{"formula": "Si(100)-(2×1)-H with singly H-terminated dimer atoms", "case": "reaction Si-H* + InMe3 → Si-InMe2* + CH4 (ligand exchange on a hydrogen-ended surface), 1.18 nm² surface cell", "xc": "rev-vdW-DF2//r²SCAN+rVV10", "remark": "not checked against measurements", "activation barrier (from the adsorbed state) [eV]": 1.00, "transition-state energy (relative to the separated reactants) [eV]": 0.56, "reverse barrier (from the adsorbed products) [eV]": 1.90, "overall barrier (largest rise from any state to a later one, desorption included) [eV]": 1.00}
{"formula": "Si0.5Ge0.5(100)(2×1) with two H per dimer (one on each atom)", "case": "etch step (*Si)2SiF2 + HF(g) + H2O(g) → (*Si)SiF3 + *SiH + H2O(g) (HF breaking the Si-Si back bond, with H2O as the proton's relay; once the site has reacted with 1 HF), 1.22 nm² surface cell, reaction at Si breaking its 2.35 Å bond, initial-state bond distances 1.60 Å (F), 1.61 Å (F), 2.34 Å (Si) and 2.35 Å (Si)", "xc": "r²SCAN+rVV10", "remark": "this method missed its lab check on barriers; one random arrangement of the alloy", "activation barrier (from the adsorbed state) [eV]": 1.22, "transition-state energy (relative to the separated reactants) [eV]": 0.32, "reverse barrier (from the adsorbed products) [eV]": 1.79}